Simulation summary

Crystal & System & Theory & Remark & Result \\
\hline
unsupported 6-cation-layer (001) slab cleaved from ferroelectric o-ZrO$_2$ (Pca21) & [001] polar axis, adsorbate-free, equilibrium in-plane lattice, areas and face polarity taken before relaxation & PBEsol in Quantum ESPRESSO on r2SCAN+rVV10 geometries & not checked against measurements; the film left that phase as it relaxed, and what it became depends on the search & surface excess energy per unit area relative to the parent crystal, averaged over both sides 0.881 J m-2 \\
freestanding nanosheet of polar Pmn2_1-phase HfO$_2$ with (011) faces and 5 cation layers & indexed on a 3.4 × 5.1 × 3.8 Å cell, 1×2 cell, with 1 × (O²⁻ added on the positive face and O²⁻ taken off on the negative face) per 87 Å² cell & r2SCAN on r2SCAN+rVV10 geometries & not checked against measurements; includes the effect of the field from its faces' net charge; it may have no barrier to the lower form; only metastable & surface excess energy per unit area relative to the parent crystal, averaged over both sides 1.323 J m-2; relative energy ΔE referenced to monoclinic P21/c bulk 483.8 meV per cation \\
unsupported 5-cation-layer (111) slab cleaved from ferroelectric o-Hf$_{0.5}$Zr$_{0.5}$O$_2$ (Pca21) & polar axis c, Hf and Zr in alternate planes, at +3% biaxial strain, with 1 × (OH⁻ added on the positive face and H⁺ added on the negative face) per 48 Å² cell & one-shot HSE06 on r2SCAN+rVV10 orbitals and geometries & not checked against measurements; includes the effect of the field from its faces' net charge & excess energy per surface area (mean of both faces, relative to the equally strained crystal and free H2O at 0 K) 1.088 J/m²; energy relative to the bulk monoclinic (P21/c) phase without strain and free H2O at 0 K 450.9 meV per cation; H$_2$O uptake energy of the bare film, normalised to the number of charge pairs placed on its faces (negative if favourable) -1.423 eV \\
freestanding (100)-oriented film of TiO$_2$ in the α-PbO$_2$ structure (Pbcn, 2 cation layers thick) & indices defined for lattice constants 4.5, 5.5, 4.9 Å, nothing adsorbed & LDA on r2SCAN+rVV10 geometries & not checked against measurements; the film left that phase as it relaxed, and what it became depends on the search & surface excess energy per unit area relative to the parent crystal, averaged over both sides 1.415 J m-2; abs(E$_{vac}$(top face) − E$_{vac}$(bottom face)) 0.00 eV \\